Within r2SCAN+D3(BJ), a neutral selenium-site vacancy (site 7 of 9) in Ta$_2$Se$_9$ (P-1) (44-atom cell, Ta-rich) is found to have an E$_{form}$ of 0.12 eV.

Within HSE, the (1 0 0) CoCu$_4$Al$_5$ surface (C2/m) (15.0 Å film) is found to have an E$_{vac}$ − E$_F$ of 4.09 eV.

Within MEAM (force field), the (1 0 0) PtCu$_3$ surface (I4/mmm) (5.6 Å film) is found to have a surface energy γ of 1.67 J m-2.

Within LDA, a two-dimensional (2D) nanosheet of ordered Ga$_{0.5}$Al$_{0.5}$Se$_{0.5}$S$_{0.5}$ (P3m1) (1 layer) is found to have a conduction-band effective mass of 0.51 m₀.